{"formula": "Zr3TiS8", "sg": "R-3m", "case": "sheet, 3 layers", "xc": "rev-vdW-DF2", "CBM depth below vacuum [eV]": 5.83}
{"formula": "cubic BiNiLa", "sg": "F-43m, #216", "case": "(1 1 0) facet, t_film = 11.7 Å", "xc": "PBEsol", "specific surface energy [J/m^2]": 1.04}
{"formula": "LiTlZnSe2", "sg": "C2/m", "case": "neutral Zn-on-Tl antisite, 30-atom cell", "xc": "PBEsol", "computed largest spacing between adjacent energy levels near the Fermi level [eV]": 0.886, "computed HOMO-LUMO gap [eV]": 0.000}
{"formula": "rhombohedral HfGe₂Si₃N₈", "sg": "R-3m, #166", "case": "substitutional Al on the Si site, 1 out of 6", "xc": "MACE-MPA-0 (machine-learned potential)", "substitutional energy [eV]": -0.63}
{"formula": "cubic MgBaGe", "sg": "P2₁3, #198", "case": "neutral vacancy on the Ba sublattice, 24-atom simulation cell", "xc": "r2SCAN", "computed largest spacing between adjacent energy levels near the Fermi level [eV]": 0.793, "computed HOMO-LUMO gap [eV]": 0.000}
{"formula": "Cu3Au-type Cu₃Pt", "case": "(3 1 1) facet, t_film = 6.6 Å", "xc": "PBEsol", "specific surface energy [J/m^2]": 2.08}
{"formula": "cubic BiInRh", "sg": "F-43m, #216", "xc": "r2SCAN+SOC", "computed band gap [eV]": 0.00}
{"formula": "orthorhombic PdRb₂SSe", "sg": "Imm2, #44", "case": "(1 0 0) facet, t_film = 3.7 Å", "xc": "r2SCAN", "computed direct gap Eg,dir [eV]": 0.663}
{"formula": "Cu3As2O8", "sg": "P-1", "case": "Mo substituting for As, 1 in 4", "xc": "r2SCAN", "remark": "not the ground state; doubtful: two programs disagree under PBEsol", "total magnetization of the cell [Bohr magnetons]": 5}
{"formula": "tetragonal Cu₈Co", "sg": "I4/mmm, #139", "case": "(0 0 1) facet, t_film = 5.3 Å", "xc": "HSE06", "remark": "doubtful: it includes the strain energy of another functional's geometry", "specific surface energy [J/m^2]": 1.44}
{"formula": "monoclinic Al₆Ag₅", "sg": "C2/m, #12", "case": "(1 0 0) facet, t_film = 9.3 Å", "xc": "PBEsol", "density of states within about 0.2 eV of the Fermi energy [states/eV per atom]": 0.283}
{"formula": "monoclinic SnTa₂HfSe₈", "sg": "P2/m, #10", "case": "2D form, layer number N = 1", "xc": "rVV10", "density of states within about 0.2 eV of the Fermi energy [states/eV per atom]": 0.210}
{"formula": "monoclinic Cu₅Sb", "sg": "C2/m, #12", "xc": "HSE06", "density of states within about 0.4 eV of the Fermi energy [states/eV per atom]": 0.199}
{"formula": "monoclinic PbS", "sg": "P2₁/m, #11", "case": "(0 1 0) facet, t_film = 8.0 Å", "expt.": "PbS (Fm-3m): ionisation energy 5 eV (photoemission threshold)", "xc": "WC", "ionization potential [eV]": 4.66}
{"formula": "orthorhombic Co₆Ir₆WMoTa₂", "sg": "Imm2, #44", "xc": "MACE-MPA-0 (machine-learned potential)", "formation enthalpy [eV per atom]": -0.30}
{"formula": "tetragonal GeO₂", "case": "substitutional Ta on the Ge site, 1 out of 8", "xc": "TASK", "total magnetization of the cell [Bohr magnetons]": 1}
{"formula": "hexagonal PdBaP", "sg": "P-6m2, #187", "case": "(11-20) facet, t_film = 4.2 Å", "xc": "optPBE-vdW", "remark": "doubtful: it includes the strain energy of another functional's geometry", "specific surface energy [J/m^2]": 0.88}
{"formula": "trigonal Al₂In", "sg": "P-3m1, #164", "case": "(11-20) facet, t_film = 7.5 Å", "xc": "PBEsol", "remark": "doubtful", "density of states within about 0.2 eV of the Fermi energy [states/eV per atom]": 0.436}
{"formula": "Ti3Pd2", "sg": "P4/mmm", "case": "(101) surface, 11.2 Å film", "xc": "r2SCAN", "remark": "doubtful", "WF [eV]": 4.06}
{"formula": "rhombohedral SnCu₃Cs₂F₁₂", "sg": "R-3m, #166", "case": "neutral vacancy on the Cs sublattice, 36-atom simulation cell", "xc": "r2SCAN", "remark": "not the ground state", "average nearest-neighbor outward relaxation at the defect site [angstrom]": 0.029, "maximum host-atom displacement Δr_max [angstrom]": 0.345}
{"formula": "rhombohedral Au₂SbTe", "sg": "R-3m, #166", "xc": "MACE-MPA-0 (machine-learned potential)", "remark": "without LO-TO splitting", "top zone-centre optical mode [cm⁻¹]": 108}
{"formula": "okayamalite (Ca₂B₂SiO₇)", "case": "(1 0 0) facet, t_film = 7.1 Å", "xc": "HSEsol", "ionization potential [eV]": 6.97}
{"formula": "orthorhombic AgC₄N₃", "sg": "Ima2, #46", "case": "2D form, layer count 2", "xc": "r2SCAN+D3(BJ)", "ionization potential [eV]": 6.14}
{"formula": "rhombohedral HfCaN₂", "sg": "R-3m, #166", "case": "substitutional Cd on the Ca site, 1 out of 16", "xc": "HSE06", "cell length a [angstrom]": 3.278, "c-axis length [angstrom]": 16.73, "mean dopant-site bond length (CN = 6) [angstrom]": 2.496, "atomic volume change ΔΩ/Ω0 [%]": -0.187}